Simulation summary

1. a-In-Zn-O (cation ratio In:Zn = 1:5), Zn atom (bonded to 4 O at 1.94 to 2.00 Å) (the higher in coupling of 2 such), defect-free, quenched sample 3: r2SCAN with semicore states (remark: such values missed their lab check; a learned potential made the glass) ⁶⁷Zn quadrupolar coupling constant C_Q 18.5 MHz
2. a-Ga-Zn-O (cation ratio Ga:Zn = 1:5), Zn atom (bonded to 4 O; 3.23 Å from the defect) at an O vacancy (charge 0; the missing O was bonded to 1 Ga and 2 Zn; nearest metals Ga at 1.5 Å, Zn at 1.5 Å, Zn at 2.2 Å, Zn at 3.2 Å and Zn at 3.6 Å): HSE06 on r2SCAN geometries (remark: such values missed their lab check; a learned potential made the glass) ⁶⁷Zn quadrupolar coupling constant C_Q -25.2 MHz